DFT results

triclinic LiTl$_{2}$VBr$_{6}$ (P$\bar{1}$) by r²SCAN+U+rVV10 → electrons per atom (filled shells, Tl 6s) 2.0, band centre from the valence band top (filled shells, Tl 6s) -3.60 eV, electrons per atom (filled shells, Tl 6p) 0.8, electrons per atom (filled shells, V 3d) 3.5, band centre from the valence band top (filled shells, V 3d) -1.63 eV, electrons per atom (filled shells, Br 4p) 5.4
monoclinic Ca$_{2}$Bi$_{10}$O$_{17}$ (Cm) by r²SCAN+rVV10 → electrons per atom (filled shells, Bi 6s) 1.7, band centre from the valence band top (filled shells, Bi 6s) -8.60 eV, electrons per atom (filled shells, Bi 6p) 1.5, band centre from the valence band top (filled shells, Bi 6p) -3.66 eV, electrons per atom (filled shells, O 2p) 5.0, band centre from the valence band top (filled shells, O 2p) -2.60 eV
trigonal RbKPuF$_{6}$ (P$\bar{3}$1c) by r²SCAN+U → electrons per atom (filled shells, Pu 5f) 4.6, band centre from the valence band top (filled shells, Pu 5f) -1.15 eV, electrons per atom (filled shells, F 2p) 5.6, band centre from the valence band top (filled shells, F 2p) -2.96 eV
cubic AuInSn (F$\bar{4}$3m) by r2SCAN → electrons per atom (filled shells, Au 5d) 9.6, band centre from the Fermi level (filled shells, Au 5d) -5.46 eV, electrons per atom (filled shells, In 5s) 1.3, band centre from the Fermi level (filled shells, In 5s) -5.49 eV, electrons per atom (filled shells, In 5p) 1.9, band centre from the Fermi level (filled shells, In 5p) -4.09 eV
cubic LuRhF$_{6}$ (Fm$\bar{3}$m) by r2SCAN → electrons per atom (filled shells, F 2p) 5.6, band centre from the valence band top (filled shells, F 2p) -4.32 eV
monoclinic TaNb$_{2}$W (P2/m) by r2SCAN → electrons per atom (filled shells, Ta 5d) 4.0, band centre from the Fermi level (filled shells, Ta 5d) -1.83 eV, electrons per atom (filled shells, Nb 4d) 4.3, band centre from the Fermi level (filled shells, Nb 4d) -1.84 eV, electrons per atom (filled shells, W 5d) 4.9, band centre from the Fermi level (filled shells, W 5d) -2.00 eV
gamma-Nb$_{4}$N$_{3}$ (I4/mmm) by r2SCAN → electrons per atom (filled shells, Nb 4d) 3.7, band centre from the Fermi level (filled shells, Nb 4d) -3.39 eV, electrons per atom (filled shells, N 2p) 4.1, band centre from the Fermi level (filled shells, N 2p) -5.98 eV
tetragonal LaCu$_{2}$GaGe (P4/nmm) by r2SCAN → electrons per atom (filled shells, Ge 4p) 3.3, band centre from the Fermi level (filled shells, Ge 4p) -2.79 eV
tetragonal WFePd$_{14}$ (P4/mmm) by r2SCAN → electrons per atom (filled shells, W 5d) 4.6, band centre from the Fermi level (filled shells, W 5d) -3.57 eV, electrons per atom (filled shells, Fe 3d) 6.3, band centre from the Fermi level (filled shells, Fe 3d) -4.08 eV, electrons per atom (filled shells, Pd 4d) 9.3, band centre from the Fermi level (filled shells, Pd 4d) -2.80 eV
NbNi3Al2 (P4/mmm) by r2SCAN → electrons per atom (filled shells, Nb 4d) 4.3, band centre from the Fermi level (filled shells, Nb 4d) -2.46 eV, electrons per atom (filled shells, Ni 3d) 8.9, band centre from the Fermi level (filled shells, Ni 3d) -2.45 eV, electrons per atom (filled shells, Al 3p) 2.5, band centre from the Fermi level (filled shells, Al 3p) -4.52 eV
TiAl2 (I41/amd) by r2SCAN → electrons per atom (filled shells, Ti 3d) 3.1, band centre from the Fermi level (filled shells, Ti 3d) -1.74 eV, electrons per atom (filled shells, Al 3p) 2.3, band centre from the Fermi level (filled shells, Al 3p) -3.68 eV
monoclinic CH$_{3}$NH$_{3}$SnCl$_{3}$ (Pm) by r²SCAN+rVV10 → electrons per atom (filled shells, Sn 5p) 1.2, band centre from the valence band top (filled shells, Sn 5p) -3.69 eV, electrons per atom (filled shells, C 2p) 3.1, band centre from the valence band top (filled shells, C 2p) -6.30 eV, electrons per atom (filled shells, Cl 3p) 5.5, band centre from the valence band top (filled shells, Cl 3p) -3.10 eV
Tl2CuHgBr5 (Cmc21) by r²SCAN+rVV10 → electrons per atom (filled shells, Tl 6s) 2.0, band centre from the valence band top (filled shells, Tl 6s) -4.53 eV, electrons per atom (filled shells, Tl 6p) 0.9, electrons per atom (filled shells, Cu 3d) 9.8, band centre from the valence band top (filled shells, Cu 3d) -0.80 eV, electrons per atom (filled shells, Hg 5d) 10
KSbBr4 (C2/c) by r²SCAN+rVV10 → electrons per atom (filled shells, K 3p) 6.0, band centre from the valence band top (filled shells, K 3p) -12.59 eV, electrons per atom (filled shells, Sb 5s) 2.0, band centre from the valence band top (filled shells, Sb 5s) -7.46 eV, electrons per atom (filled shells, Sb 5p) 2.1, electrons per atom (filled shells, Br 4p) 5.4
tetragonal La$_{4}$Sn$_{2}$Bi (I$\bar{4}$2d) by r2SCAN → electrons per atom (filled shells, La 5d) 2.0, band centre from the Fermi level (filled shells, La 5d) -1.90 eV, electrons per atom (filled shells, La 4f) 0.1, band centre from the Fermi level (filled shells, La 4f) -1.40 eV, electrons per atom (filled shells, Sn 5s) 1.4, band centre from the Fermi level (filled shells, Sn 5s) -7.01 eV
orthorhombic Hf$_{3}$V$_{2}$Ga$_{6}$ (Pmmn) by r2SCAN → electrons per atom (filled shells, Ga 4p) 2.3, band centre from the Fermi level (filled shells, Ga 4p) -3.31 eV
monoclinic ordered CuIn$_{0.5}$Al$_{0.5}$SeS (C2) by r2SCAN → electrons per atom (filled shells, Se 4p) 4.7, band centre from the valence band top (filled shells, Se 4p) -3.59 eV, electrons per atom (filled shells, S 3p) 4.8, band centre from the valence band top (filled shells, S 3p) -4.19 eV
monoclinic Sc$_{6}$As$_{3}$PS$_{2}$ (C2/m) by r2SCAN → electrons per atom (filled shells, Sc 3d) 1.8, band centre from the Fermi level (filled shells, Sc 3d) -3.33 eV, electrons per atom (filled shells, As 4s) 1.6, band centre from the Fermi level (filled shells, As 4s) -11.43 eV, electrons per atom (filled shells, As 4p) 4.1, band centre from the Fermi level (filled shells, As 4p) -3.26 eV
rock-salt thulium monosulfide by r2SCAN → electrons per atom (filled shells, Tm 5d) 2.3, electrons per atom (filled shells, S 3p) 4.6, band centre from the Fermi level (filled shells, S 3p) -5.91 eV
BaCu2SbAs (P4/nmm) by r2SCAN → electrons per atom (filled shells, Ba 5p) 6.0, band centre from the Fermi level (filled shells, Ba 5p) -13.33 eV, electrons per atom (filled shells, Cu 3d) 9.8, band centre from the Fermi level (filled shells, Cu 3d) -2.96 eV, electrons per atom (filled shells, Sb 5s) 1.7, band centre from the Fermi level (filled shells, Sb 5s) -9.41 eV
CaFe2O4-type calcium gallate by r2SCAN → electrons per atom (filled shells, Ga 4s) 0.5, band centre from the valence band top (filled shells, Ga 4s) -5.32 eV, electrons per atom (filled shells, Ga 4p) 0.8, band centre from the valence band top (filled shells, Ga 4p) -3.15 eV, electrons per atom (filled shells, O 2p) 5.0, band centre from the valence band top (filled shells, O 2p) -1.97 eV
monoclinic Y$_{20}$Si$_{12}$C (P2/m) by r2SCAN → electrons per atom (filled shells, Y 4d) 2.0, band centre from the Fermi level (filled shells, Y 4d) -2.01 eV, electrons per atom (filled shells, Si 3p) 3.2, band centre from the Fermi level (filled shells, Si 3p) -2.05 eV, electrons per atom (filled shells, C 2p) 3.3, band centre from the Fermi level (filled shells, C 2p) -1.98 eV
tetragonal Pd$_{5}$InP (P4/mmm) by r2SCAN → electrons per atom (filled shells, P 3p) 3.5, band centre from the Fermi level (filled shells, P 3p) -5.35 eV
tetragonal Y$_{3}$CrPt$_{12}$ (P4/mmm) by r2SCAN → electrons per atom (filled shells, Y 4d) 2.2, band centre from the Fermi level (filled shells, Y 4d) -3.45 eV, electrons per atom (filled shells, Cr 3d) 4.8, band centre from the Fermi level (filled shells, Cr 3d) -2.05 eV, electrons per atom (filled shells, Pt 5d) 9.0, band centre from the Fermi level (filled shells, Pt 5d) -3.17 eV
CuAu5Ga2 (Pbam) by r2SCAN → electrons per atom (filled shells, Ga 4p) 2.4, band centre from the Fermi level (filled shells, Ga 4p) -4.15 eV
Bi(N3)3 (P-1) by r²SCAN+rVV10 → electrons per atom (filled shells, Bi 6s) 1.9, band centre from the valence band top (filled shells, Bi 6s) -9.35 eV, electrons per atom (filled shells, Bi 6p) 1.6, band centre from the valence band top (filled shells, Bi 6p) -5.11 eV, electrons per atom (filled shells, N 2p) 3.2, band centre from the valence band top (filled shells, N 2p) -4.75 eV
monoclinic SnH$_{3}$F$_{9}$ (Cc) by r²SCAN+rVV10 → electrons per atom (filled shells, F 2p) 5.4, band centre from the valence band top (filled shells, F 2p) -2.36 eV
orthorhombic CsRb$_{2}$GaBi$_{2}$ (Ibam) by r²SCAN+rVV10 → electrons per atom (filled shells, Cs 5p) 6.0, band centre from the valence band top (filled shells, Cs 5p) -10.18 eV, electrons per atom (filled shells, Rb 4p) 6.0, band centre from the valence band top (filled shells, Rb 4p) -12.23 eV, electrons per atom (filled shells, Ga 4s) 1.2, band centre from the valence band top (filled shells, Ga 4s) -5.68 eV
rhombohedral BaPb$_{2}$As$_{2}$ (R$\bar{3}$m) by r²SCAN+rVV10 → electrons per atom (filled shells, Ba 5p) 6.0, band centre from the Fermi level (filled shells, Ba 5p) -13.76 eV, electrons per atom (filled shells, Pb 6s) 1.8, band centre from the Fermi level (filled shells, Pb 6s) -8.31 eV, electrons per atom (filled shells, Pb 6p) 2.0, electrons per atom (filled shells, As 4s) 1.7
monoclinic Nd$_{3}$Si$_{2}$O$_{8}$Cl (C2/c) by r2SCAN → electrons per atom (filled shells, Nd 5d) 1.1, band centre from the valence band top (filled shells, Nd 5d) -2.43 eV, electrons per atom (filled shells, Si 3p) 0.8, band centre from the valence band top (filled shells, Si 3p) -3.57 eV, electrons per atom (filled shells, O 2p) 5.0, band centre from the valence band top (filled shells, O 2p) -1.95 eV
triclinic C$_{9}$H$_{14}$N$_{2}$O$_{2}$S (P$\bar{1}$) by r²SCAN+rVV10 → electrons per atom (filled shells, C 2p) 2.7, band centre from the valence band top (filled shells, C 2p) -5.32 eV, electrons per atom (filled shells, H 1s) 0.7, band centre from the valence band top (filled shells, H 1s) -5.56 eV, electrons per atom (filled shells, O 2p) 4.5, band centre from the valence band top (filled shells, O 2p) -4.25 eV
Ni3O2(BO3) (P2/m) by r²SCAN+U → electrons per atom (filled shells, Ni 3d) 8.2, band centre from the Fermi level (filled shells, Ni 3d) -3.14 eV, electrons per atom (filled shells, B 2p) 1.0, band centre from the Fermi level (filled shells, B 2p) -5.73 eV, electrons per atom (filled shells, O 2p) 5.1, band centre from the Fermi level (filled shells, O 2p) -3.95 eV